With PBE, we obtain for tetragonal Ga1 In2 P1 Sb2 in I-4m2 an enthalpy of formation of -0.14 eV atom⁻¹.
With PBE, we obtain for tetragonal Co2 Ir1 Mo1 in P4/mmm an enthalpy of formation of -0.07 eV atom⁻¹.
With r2SCAN, we obtain for rock-salt HfB in Fm-3m an enthalpy of formation of -0.47 eV atom⁻¹. When HfB (phase not stated) is measured, the formation enthalpy is -47 kcal/mol (298 K).
Calculations on tetragonal Al1 As2 Ga2 Sb1 in I-4m2 with PET-OMAD-S (machine-learned potential) yield an enthalpy of formation of -0.27 eV atom⁻¹.
With PET-OMat-S (machine-learned potential), we obtain for PdCu2Sn in P-6m2 an enthalpy of formation of 0.04 eV atom⁻¹.
Calculations on tetragonal Ga1 N2 Y1 in P-4m2 with PBE yield an enthalpy of formation of -0.76 eV atom⁻¹.
With LAK, we obtain for rhombohedral C1 Na1 O1 P1 in R3m an enthalpy of formation of -0.63 eV atom⁻¹.
Calculations on Hf2ZrTiN4 in I4/mmm with optB86b-vdW (remark: doubtful: it includes the strain energy of another functional's geometry) yield an enthalpy of formation of -1.95 eV atom⁻¹.